Calculated properties

According to HSE06 on r2SCAN geometries, an In atom (bonded to 6 O; 3.62 Å from the defect) at an O vacancy (charge +2; the missing O was bonded to 2 Ga and 1 Zn; nearest metals Ga at 2.3 Å, Zn at 2.4 Å, Ga at 2.4 Å, Ga at 3.1 Å and In at 3.5 Å) in am-InGaZnO4 (remark: such values missed their lab check, which had only other elements; a learned potential made the glass) has a nuclear quadrupole interaction constant C_Q(¹¹⁵In) of 191 MHz.
According to HSE06 on r2SCAN geometries, an In atom (bonded to 5 O; 3.70 Å from the defect) at an O vacancy holding one H (charge +1; as H on metal; the missing O was bonded to 1 In, 2 Ga and 1 Zn; nearest metals Ga at 1.8 Å, Ga at 2.1 Å, In at 2.2 Å, Zn at 2.4 Å and Zn at 3.6 Å) in amorphous In-Ga-Zn-O (In:Ga:Zn = 1:2:1) (remark: such values missed their lab check, which had only other elements; a learned potential made the glass) has a nuclear quadrupole interaction constant C_Q(¹¹⁵In) of 254 MHz.
At the HSE06 on r2SCAN geometries level, an In atom (bonded to 6 O; to 5 O without the defect; 3.31 Å from the defect) at interstitial H (charge -1; as H on metal; nearest metals In at 1.8 Å, In at 2.1 Å, Zn at 2.3 Å, In at 3.2 Å and In at 3.3 Å) in amorphous In-Ga-Zn-O (In:Ga:Zn = 5:1:3) (remark: such values missed their lab check, which had only other elements; a learned potential made the glass; usually not the lowest form at this charge; includes a lasting rearrangement of the glass) shows a nuclear quadrupole interaction constant C_Q(¹¹⁵In) of 190 MHz.
According to DFT (r2SCAN), an In atom (neighbours O at 2.12, 2.14, 2.15, 2.19 and 2.35 Å; H at 1.75 Å; nearest metal Ga at 2.97 Å; 1.75 Å from the defect) at interstitial H (charge -1; as H on metal; nearest metals In at 1.8 Å, In at 1.9 Å, Ga at 2.8 Å, In at 3.4 Å and Ga at 3.5 Å) in amorphous In-Ga-Zn-O (In:Ga:Zn = 2:1:1) (remark: such values missed their lab check, which had only other elements; a learned potential made the glass; usually not the lowest form at this charge) has a nuclear quadrupole interaction constant C_Q(¹¹⁵In) of -218 MHz and an electric field gradient asymmetry parameter of 0.32.
At the DFT (r2SCAN) level, an In atom (bonded to 6 O; 3.57 Å from the defect) at an O vacancy (charge +2; the missing O was bonded to 3 In and 1 Ga; nearest metals Ga at 2.1 Å, In at 2.5 Å, In at 2.5 Å, In at 2.7 Å and In at 3.3 Å) in amorphous In-Ga-Zn-O (In:Ga:Zn = 3:1:1) (remark: such values missed their lab check, which had only other elements; a learned potential made the glass) shows a nuclear quadrupole interaction constant C_Q(¹¹⁵In) of -207 MHz and an electric field gradient asymmetry parameter of 0.46.
According to r2SCAN with semicore states, an In atom (bonded to 6 O at 2.12 to 2.26 Å) in amorphous In-Ga-Zn oxide (In:Ga:Zn = 10:1:1) (defect-free, quenched sample 4) (remark: such values missed their lab check, which had only other elements; a learned potential made the glass) has a nuclear quadrupole interaction constant C_Q(¹¹⁵In) of -123 MHz.
At the LAK on r2SCAN geometries level, an In atom (with a share of the trapped electrons; neighbours O at 2.10, 2.13 and 2.23 Å; nearest metal Zn at 2.61 Å; 4.19 Å from the defect) at an O vacancy holding one H (charge -1; as H on metal; the missing O was bonded to 3 In and 1 Zn; nearest metals In at 2.2 Å, In at 2.2 Å, Zn at 2.3 Å, In at 2.3 Å and Ga at 3.2 Å) in amorphous In-Ga-Zn oxide (In:Ga:Zn = 4:2:3) (remark: such values missed their lab check, which had only other elements; a learned potential made the glass; it may ionize in a larger cell; metals trap two of the electrons, and in HSE06 such forms are almost never as stable as charge +1) shows a nuclear quadrupole interaction constant C_Q(¹¹⁵In) of -256 MHz and an electric field gradient asymmetry parameter of 0.74.
According to r2SCAN with semicore states, an In atom (bonded to 5 O at 2.03 to 2.19 Å) in amorphous In-Ga-Zn oxide (In:Ga:Zn = 2:1:2) (defect-free, quenched sample 1) (remark: such values missed their lab check, which had only other elements; a learned potential made the glass) has a nuclear quadrupole interaction constant C_Q(¹¹⁵In) of 161 MHz.
At the HSE06 on r2SCAN geometries level, an In atom (bonded to 5 O; 3.78 Å from the defect) at interstitial H (charge -1; as H on metal; nearest metals Zn at 1.7 Å, Zn at 1.8 Å, In at 2.1 Å, Zn at 3.1 Å and Zn at 3.7 Å) in amorphous oxide of In and Zn in the atomic ratio 1:2 (remark: such values missed their lab check, which had only other elements; a learned potential made the glass; usually not the lowest form at this charge) shows a nuclear quadrupole interaction constant C_Q(¹¹⁵In) of -115 MHz.
At the DFT (r2SCAN) level, an In atom (bonded to 6 O; to 5 O without the defect; 3.31 Å from the defect) at an O vacancy holding one H (charge -1; as H on metal; the missing O was bonded to 4 Zn; nearest metals Zn at 1.3 Å, Zn at 1.7 Å, Zn at 1.7 Å, Zn at 2.8 Å and In at 3.3 Å) in amorphous oxide of In and Zn in the atomic ratio 1:3 (remark: such values missed their lab check, which had only other elements; a learned potential made the glass; it may ionize in a larger cell; metals trap two of the electrons, and in HSE06 such forms are almost never as stable as charge +1; includes a lasting rearrangement of the glass) shows a nuclear quadrupole interaction constant C_Q(¹¹⁵In) of 138 MHz and an electric field gradient asymmetry parameter of 0.40.
At the DFT (r2SCAN) level, an In atom (bonded to 6 O at 2.06 to 2.37 Å) in amorphous oxide of In and Ga in the atomic ratio 2:1 (defect-free, quenched sample 1) (remark: such values missed their lab check, which had only other elements; a learned potential made the glass) shows a nuclear quadrupole interaction constant C_Q(¹¹⁵In) of -242 MHz and an electric field gradient asymmetry parameter of 0.76.
According to LAK on r2SCAN geometries, an In atom (bonded to 5 O; 3.97 Å from the defect) at an O vacancy holding one H (charge +1; as H on metal; the missing O was bonded to 3 In; nearest metals In at 2.1 Å, In at 2.3 Å, In at 3.1 Å, In at 3.7 Å and In at 3.9 Å) in amorphous In2O3 (remark: such values missed their lab check, which had only other elements; a learned potential made the glass; includes a lasting rearrangement of the glass) has a nuclear quadrupole interaction constant C_Q(¹¹⁵In) of 281 MHz.
According to HSE06 on r2SCAN geometries, an In atom (with a share of the trapped electrons; neighbours O at 2.07, 2.14 and 2.15 Å; nearest metal In at 2.87 Å; 1.81 Å from the defect) at an O vacancy (charge 0; the missing O was bonded to 4 In; nearest metals In at 1.8 Å, In at 2.2 Å, In at 2.3 Å, In at 2.4 Å and Ga at 3.6 Å) in amorphous oxide of In and Ga in the atomic ratio 3:1 (remark: such values missed their lab check, which had only other elements; a learned potential made the glass) has a nuclear quadrupole interaction constant C_Q(¹¹⁵In) of 259 MHz and an electric field gradient asymmetry parameter of 0.12.
At the HSE06 on r2SCAN geometries level, an In atom (bonded to 6 O at 2.11 to 2.26 Å) in amorphous oxide of In and Zn in the atomic ratio 1:1 (defect-free, quenched sample 2) (remark: such values missed their lab check, which had only other elements; a learned potential made the glass) shows a nuclear quadrupole interaction constant C_Q(¹¹⁵In) of -146 MHz.
At the HSE06 on r2SCAN geometries level, an In atom (bonded to 6 O; 3.37 Å from the defect) at interstitial H (charge -1; as H on metal; nearest metals Zn at 1.7 Å, In at 1.8 Å, Zn at 3.0 Å, In at 3.2 Å and In at 3.3 Å) in amorphous In-Zn oxide (In:Zn = 2:1) (remark: such values missed their lab check, which had only other elements; a learned potential made the glass; usually not the lowest form at this charge) shows a nuclear quadrupole interaction constant C_Q(¹¹⁵In) of 210 MHz.
At the DFT (r2SCAN) level, an In atom (bonded to 6 O at 2.05 to 2.39 Å) in amorphous In-Ga-Zn-O (In:Ga:Zn = 4:1:1) (defect-free, quenched sample 4) (remark: such values missed their lab check, which had only other elements; a learned potential made the glass) shows a nuclear quadrupole interaction constant C_Q(¹¹⁵In) of -227 MHz and an electric field gradient asymmetry parameter of 0.15.
At the LAK on r2SCAN geometries level, an In atom (bonded to 5 O at 2.07 to 2.26 Å) in amorphous In-Zn oxide (In:Zn = 5:1) (defect-free, quenched sample 1) (remark: such values missed their lab check, which had only other elements; a learned potential made the glass) shows a nuclear quadrupole interaction constant C_Q(¹¹⁵In) of -153 MHz.
At the DFT (r2SCAN) level, an In atom (bonded to 6 O at 2.06 to 2.60 Å) in amorphous In-Ga-Zn oxide (In:Ga:Zn = 2:2:1) (defect-free, quenched sample 7) (remark: such values missed their lab check, which had only other elements; a learned potential made the glass) shows a nuclear quadrupole interaction constant C_Q(¹¹⁵In) of 236 MHz and an electric field gradient asymmetry parameter of 0.55.
According to HSE06 on r2SCAN geometries, an In atom (bonded to 5 O; to 4 O without the defect; 2.72 Å from the defect) at interstitial H (charge -1; as a hydroxyl; nearest metals Zn at 2.4 Å, Zn at 2.6 Å, In at 2.7 Å, In at 2.7 Å and Zn at 2.8 Å) in amorphous In-Ga-Zn-O (In:Ga:Zn = 2:1:3) (remark: such values missed their lab check, which had only other elements; a learned potential made the glass; it may ionize in a larger cell; metals trap two of the electrons, and in HSE06 such forms are almost never as stable as charge +1; includes a lasting rearrangement of the glass) has a nuclear quadrupole interaction constant C_Q(¹¹⁵In) of -286 MHz.
At the LAK on r2SCAN geometries level, an In atom (bonded to 5 O; 3.56 Å from the defect) at interstitial H (charge -1; as H on metal; nearest metals Zn at 1.6 Å, Zn at 1.7 Å, Zn at 2.7 Å, Zn at 2.7 Å and Zn at 2.8 Å) in amorphous oxide of In and Zn in the atomic ratio 1:5 (remark: such values missed their lab check, which had only other elements; a learned potential made the glass; usually not the lowest form at this charge) shows a nuclear quadrupole interaction constant C_Q(¹¹⁵In) of 125 MHz.
According to DFT (r2SCAN), an In atom (bonded to 5 O at 2.05 to 2.28 Å) in amorphous In-Ga-Zn oxide (In:Ga:Zn = 2:3:1) (defect-free, quenched sample 2) (remark: such values missed their lab check, which had only other elements; a learned potential made the glass) has a nuclear quadrupole interaction constant C_Q(¹¹⁵In) of -205 MHz and an electric field gradient asymmetry parameter of 0.66.
At the DFT (r2SCAN) level, an In atom (bonded to 5 O at 2.07 to 2.34 Å) in amorphous In-Ga-Zn-O (In:Ga:Zn = 3:1:2) (defect-free, quenched sample 3) (remark: such values missed their lab check, which had only other elements; a learned potential made the glass) shows a nuclear quadrupole interaction constant C_Q(¹¹⁵In) of -148 MHz and an electric field gradient asymmetry parameter of 0.45.
According to LAK on r2SCAN geometries, an In atom (bonded to 5 O; 3.31 Å from the defect) at an O vacancy (charge +2; the missing O was bonded to 2 In, 1 Ga and 1 Zn; nearest metals Zn at 2.5 Å, In at 2.8 Å, Ga at 2.8 Å, In at 3.3 Å and In at 3.5 Å) in amorphous In-Ga-Zn-O (In:Ga:Zn = 3:2:1) (remark: such values missed their lab check, which had only other elements; a learned potential made the glass; includes a lasting rearrangement of the glass) has a nuclear quadrupole interaction constant C_Q(¹¹⁵In) of 196 MHz.